Simulation summary

LiU2O6 (R3) by r²SCAN+U → calculated band gap 1.5 eV
LuRuCdH6 (F-43m) by isotropic Eliashberg theory in PBEsol → superconducting temperature by isotropic Eliashberg theory 96.8 K
Eu2ZnTiO6 (R3), U: 5, valence: 3 by r²SCAN+U, with Eu³⁺ and U = 5 eV → position of the highest filled 4f level by r2SCAN+U -4.0 eV, position of the lowest empty 4f level by r2SCAN+U 1.8 eV
anti-Ruddlesden–Popper Ca4As2O, gap: HSE06, wavelength: 589, thickness: 500 by r²SCAN with independent particles and HSE06's gap, at 589 nm → refractive index at 589 nm, if that lies below the direct gap 2.97, birefringence at 589 nm, if that lies below the direct gap 0.259
TlLaSe2 (I41/amd) by HSEsol → volume 30 Å³ per atom
cesium tetrafluoridobromate(III) (CsBrF4) (I4/mcm) by hybrid DFT (HSE06) → magnetic moment 0.0 μB per atom
Mn5As2Se2 (Cccm) by DFT (r2SCAN) → formation energy -0.6 eV per atom
K4Cr5Se7S3 (Cm) by DFT (r2SCAN) → density 3.99 g/cm³, energy above competing phases 17 meV/atom, cohesive energy 3.60 eV/atom, states at Fermi level 0.27 per eV per atom
CeNiAs2 (P4/nmm) by DFT (r2SCAN) → volume 19 Å³ per atom
SmPtGe (Pnma) by DFT (PBE) (remark: 4f levels left out) → calculated band gap 0.0 eV
cesium strontium trifluoride (CsSrF3) (R-3c) by DFT (r2SCAN) → volume 21 Å³ per atom
KMgBi (P4/nmm) by DFT (r2SCAN) → density 4.48 g/cm³, cohesive energy 2.24 eV/atom